First-principles data

In3Al2P4As in C2, (100) surface, 13.6 Å film by HSE06 (remark: doubtful: it includes the strain energy of another functional's geometry) → surface energy 1.49 J/m2
monoclinic InS6Sb3 in P21/m, nanosheet, 1 layer by MS0 (remark: doubtful: it includes the strain energy of another functional's geometry) → formation energy -0.23 eV/atom
rhombohedral CaINSr(11-20) in R-3m, 7.7 Å film by HSE06 → mean distance to the nearest neighbour 2.564 Å, distance between the film's outermost nuclei 7.895 Å, shortest distance between two atoms 2.253 Å
hexagonal CuGeSr in P-6m2 by r2SCAN → lattice constant a 4.167 Å, lattice constant c 4.661 Å, density 5.302 g/cm³, mean distance to the nearest neighbour 2.720 Å, shortest distance between two atoms 2.406 Å
Ta15Ru in Pm-3m, neutral O interstitial, 32-atom cell by r2SCAN → density of states within about 0.4 eV of the Fermi level 0.970 states/eV per atom
ε-molybdenum trioxide, Cd_Mo defect, 1 in 8 by LDA (remark: doubtful: it includes the strain energy of another functional's geometry) → substitution energy 10.77 eV
orthorhombic ordered Ga0.2Al0.8P0.2As0.8(100) in Imm2, 4.0 Å film by HLE17 → theoretical band gap 2.72 eV
monoclinic AlCuSSe in Cc by PBEsol → mean electron effective mass 0.16 m_e